Computed values

MoN (Pnma), interstitial Cl, most stable site, Cl taken from HCl with release of H2
functional: PBEsol on rescaled r2SCAN geometries
remark: not checked against measurements; the defect's cell may have distorted, which slightly raises its energy; the small cell strains the interstitial, raising its energy
dissolution energy neglecting zero-point vibrations: 6.79 eV
solution energy including r2SCAN zero-point energy: 6.81 eV

an extra Co atom in phosphosilicate glass with one P to eight Si, charge -1, Fermi level at mid-gap, mean over cells' lowest sites
functional: r2SCAN+rVV10 on r2SCAN geometries
remark: not checked against measurements; the glass is a bond-switching model
E<sub>sol</sub> (ref. bulk Co): 3.71 eV
incorporation energy relative to an isolated Co atom: -1.18 eV

Ti5Si3 (P63/mcm), Ir on Ti's site, the lowest of the inequivalent sites
functional: PBEsol on r2SCAN geometries
remark: not checked against measurements
defect formation energy of dissolved Ir, chemical potentials fixed by bulk Ir and bulk Ti: -0.02 eV

single interstitial Ga atom in a-Pd<sub>80</sub>Si<sub>20</sub>, largest-void insertion with ionic relaxation, mean of the per-site values
functional: PBEsol on r2SCAN geometries
remark: not checked against measurements; a learned potential made the glass
E<sub>sol</sub> (ref. bulk Ga): -1.06 eV